First-principles data

| crystal | symmetry | method | result |
|---|---|---|---|
| Tb5Ge3C | P63/mcm | r2SCAN | band centre from the Fermi level (filled shells, C 2p) -1.64 eV |
| AlMnCu₂Se₄ | I4̄2m | r2SCAN | band centre from the Fermi level (filled shells, Se 4p) -3.32 eV |
| Y₄GeTe₃ | I4/mmm | r2SCAN+rVV10 | band centre from the Fermi level (filled shells, Te 5s) -12.83 eV; electrons per atom (filled shells, Te 5p) 4.5; band centre from the Fermi level (filled shells, Te 5p) -4.50 eV |
| Cr₂HfCP | Cmcm | r2SCAN | band centre from the Fermi level (filled shells, P 3p) -5.37 eV |
| Ru₂Y₂CP₂ | C2/m | r2SCAN | band centre from the Fermi level (filled shells, P 3p) -4.68 eV |
| Hf₂CBi₂ | R3̄m | r2SCAN+rVV10 | band centre from the Fermi level (filled shells, Bi 6p) -2.98 eV |
| PuBi | Fm-3m | r2SCAN+rVV10 | band centre from the Fermi level (filled shells, Bi 6p) -2.01 eV |
| Mn₂TlRb₃Br₉ | P3̄m1 | r2SCAN+U+rVV10 | band centre from the Fermi level (filled shells, Mn 3d) -3.72 eV; electrons per atom (filled shells, Br 4p) 5.6; band centre from the Fermi level (filled shells, Br 4p) -2.19 eV |
| PdTmAs | Pnma | r2SCAN | band centre from the Fermi level (filled shells, As 4p) -4.11 eV |
| ordered La₄Sb₁.₅P₁.₅ | C2 | r2SCAN+rVV10 | band centre from the Fermi level (filled shells, Sb 5p) -2.49 eV; electrons per atom (filled shells, P 3p) 3.7; band centre from the Fermi level (filled shells, P 3p) -2.71 eV |
| Hf₄SiC₂P | P6̄m2 | r2SCAN | band centre from the Fermi level (filled shells, P 3p) -3.38 eV |
| EuRbGeS₄ | P2₁ | r2SCAN+rVV10 | band centre from the Fermi level (filled shells, Ge 4s) -9.75 eV; electrons per atom (filled shells, Ge 4p) 2.2; electrons per atom (filled shells, S 3p) 4.7; band centre from the Fermi level (filled shells, S 3p) -1.81 eV |
| BiGa₅In₄ | Pmmn | r2SCAN | band centre from the Fermi level (filled shells, Ga 4p) -3.73 eV; electrons per atom (filled shells, Bi 6s) 1.7; band centre from the Fermi level (filled shells, Bi 6s) -10.75 eV; electrons per atom (filled shells, Bi 6p) 3.1; band centre from the Fermi level (filled shells, Bi 6p) -2.62 eV |
| Bi₂AgLa | P4/nmm | r2SCAN+rVV10 | band centre from the Fermi level (filled shells, Bi 6s) -10.76 eV; electrons per atom (filled shells, Bi 6p) 3.5; band centre from the Fermi level (filled shells, Bi 6p) -2.32 eV |
| ZrY₂As₃ | I4/mmm | r2SCAN | band centre from the Fermi level (filled shells, As 4p) -3.22 eV |
| PaCuRbTe₄ | P2₁/m | r2SCAN+rVV10 | band centre from the Fermi level (filled shells, Pa 5f) -1.51 eV; electrons per atom (filled shells, Te 5s) 1.7; band centre from the Fermi level (filled shells, Te 5s) -11.22 eV; electrons per atom (filled shells, Te 5p) 4.4; band centre from the Fermi level (filled shells, Te 5p) -2.80 eV |
| Mo₆LaTe₈ | R3̄ | r2SCAN+rVV10 | band centre from the Fermi level (filled shells, Te 5s) -11.60 eV; electrons per atom (filled shells, Te 5p) 4.3; band centre from the Fermi level (filled shells, Te 5p) -3.24 eV |
| Y₅AsTe₅ | C2/m | r2SCAN+rVV10 | band centre from the Fermi level (filled shells, Te 5s) -12.15 eV; electrons per atom (filled shells, Te 5p) 4.6; band centre from the Fermi level (filled shells, Te 5p) -3.75 eV |
| IrSnSe₄ | C2/m | r2SCAN+rVV10 | band centre from the Fermi level (filled shells, Se 4p) -2.84 eV |
| Mn₂LaP₂ | I4/mmm | r2SCAN | band centre from the Fermi level (filled shells, P 3p) -3.94 eV |
| Ge₃Te₄ | R3̄m | r2SCAN+rVV10 | band centre from the Fermi level (filled shells, Te 5p) -2.82 eV |
| SnCr₅S₈ | Cm | r2SCAN | band centre from the Fermi level (filled shells, S 3p) -4.13 eV |
| U₂MnLi₃Se₆ | C2/m | r2SCAN | band centre from the Fermi level (filled shells, Se 4p) -3.34 eV |
| TaCuBa₂S₆ | P3̄m1 | r2SCAN | band centre from the Fermi level (filled shells, S 3p) -2.59 eV |
| Y₈CAs₃Se₄ | R3̄m | r2SCAN | band centre from the Fermi level (filled shells, As 4p) -3.24 eV; electrons per atom (filled shells, Se 4p) 4.7; band centre from the Fermi level (filled shells, Se 4p) -4.61 eV |
| BiLa₄TeS₂ | Imma | r2SCAN+rVV10 | band centre from the Fermi level (filled shells, S 3p) -4.66 eV |
| Sc₅LaSb₆ | C2/m | r2SCAN+rVV10 | band centre from the Fermi level (filled shells, Sb 5s) -9.16 eV; electrons per atom (filled shells, Sb 5p) 4.0; band centre from the Fermi level (filled shells, Sb 5p) -2.35 eV |
| W₂La₂C₃ | P2₁/c | r2SCAN | band centre from the Fermi level (filled shells, C 2p) -3.98 eV |
| PbInBa₂P | P2₁/m | r2SCAN+rVV10 | band centre from the Fermi level (filled shells, Pb 6s) -8.34 eV; electrons per atom (filled shells, Pb 6p) 3.4; band centre from the Fermi level (filled shells, Pb 6p) -1.47 eV; electrons per atom (filled shells, P 3p) 4.6; band centre from the Fermi level (filled shells, P 3p) -1.99 eV |
| LaB₂C₂ | I4/mcm | r2SCAN | band centre from the Fermi level (filled shells, C 2p) -5.01 eV |
| ZnGe2As3 | Cc | r2SCAN | band centre from the Fermi level (filled shells, As 4s) -11.85 eV; electrons per atom (filled shells, As 4p) 3.7; band centre from the Fermi level (filled shells, As 4p) -4.05 eV |
| SnGaSr₂As | P2₁/m | r2SCAN+rVV10 | band centre from the Fermi level (filled shells, Sn 5p) -1.75 eV; electrons per atom (filled shells, As 4s) 1.7; band centre from the Fermi level (filled shells, As 4s) -10.51 eV; electrons per atom (filled shells, As 4p) 4.5; band centre from the Fermi level (filled shells, As 4p) -2.15 eV |